First-principles data

orthorhombic Ni$_{3}$Pt$_{13}$ (Amm2, No. 38) by r2SCAN meta-GGA -> n(Ni 3d) per atom summed over filled states 8.6, occupied Ni 3d band center relative to the Fermi level -2.28 eV, n(Pt 5d) per atom summed over filled states 9.0, occupied Pt 5d band center relative to the Fermi level -3.50 eV
B19 WIr (Pmma) by r2SCAN meta-GGA -> n(W 5d) per atom summed over filled states 4.9, occupied W 5d band center relative to the Fermi level -3.00 eV, n(Ir 5d) per atom summed over filled states 7.8, occupied Ir 5d band center relative to the Fermi level -3.61 eV
rhombohedral MgNiO$_{3}$ (R-3, No. 148) by r2SCAN+U -> n(Ni 3d) per atom summed over filled states 7.9, occupied Ni 3d band centre relative to the VBM -3.48 eV, n(O 2p) per atom summed over filled states 5.1, occupied O 2p band centre relative to the VBM -2.50 eV
orthorhombic Ce$_{3}$WN$_{6}$ (Cmc2$_{1}$, No. 36) by r2SCAN meta-GGA -> n(N 2p) per atom summed over filled states 3.8, occupied N 2p band centre relative to the VBM -1.93 eV
rhombohedral CsBiSe$_{2}$ (R-3m, No. 166) by r2SCAN+rVV10 -> n(Cs 5p) per atom summed over filled states 6.0, occupied Cs 5p band centre relative to the VBM -8.30 eV, n(Bi 6s) per atom summed over filled states 2.0, occupied Bi 6s band centre relative to the VBM -9.69 eV, n(Bi 6p) per atom summed over filled states 2.2, n(Se 4p) per atom summed over filled states 4.8
tetragonal Sr$_{2}$Ir$_{4}$GaSi$_{3}$ (P-4m2, No. 115) by r2SCAN meta-GGA -> n(Ir 5d) per atom summed over filled states 8.2, occupied Ir 5d band center relative to the Fermi level -3.20 eV, n(Ga 4s) per atom summed over filled states 1.2, occupied Ga 4s band center relative to the Fermi level -7.10 eV, n(Ga 4p) per atom summed over filled states 2.1, occupied Ga 4p band center relative to the Fermi level -4.00 eV
triclinic C$_{17}$H$_{23}$NO$_{4}$ (P1, No. 1) by r2SCAN+rVV10 -> n(N 2p) per atom summed over filled states 3.1, occupied N 2p band centre relative to the VBM -3.71 eV
monoclinic AlPSe$_{3}$ (C2/m, No. 12) by r2SCAN+rVV10 -> n(Al 3p) per atom summed over filled states 1.7, n(P 3p) per atom summed over filled states 3.0, n(Se 4p) per atom summed over filled states 4.4, occupied Se 4p band centre relative to the VBM -2.86 eV
orthorhombic Gd$_{2}$OSe$_{2}$ (Pnma, No. 62) by r2SCAN meta-GGA -> n(Se 4p) per atom summed over filled states 4.7, occupied Se 4p band centre relative to the VBM -1.73 eV
tetragonal LaRh$_{2}$PtB (P4/mmm, No. 123) by r2SCAN meta-GGA -> n(Pt 5d) per atom summed over filled states 8.8, occupied Pt 5d band center relative to the Fermi level -4.28 eV, n(B 2p) per atom summed over filled states 2.4, occupied B 2p band center relative to the Fermi level -5.07 eV
triclinic ZnMnIn$_{2}$Br$_{6}$ (P1, No. 1) by r2SCAN+U+rVV10 -> n(In 5p) per atom summed over filled states 0.8, n(Br 4p) per atom summed over filled states 5.5, occupied Br 4p band centre relative to the VBM -2.13 eV
monoclinic Na$_{3}$Mg$_{2}$NpS$_{6}$ (C2/m, No. 12) by r2SCAN meta-GGA -> n(Np 6d) per atom summed over filled states 2.6, n(Np 5f) per atom summed over filled states 3.9, occupied Np 5f band centre relative to the VBM -0.97 eV, n(S 3p) per atom summed over filled states 5.0, occupied S 3p band centre relative to the VBM -1.90 eV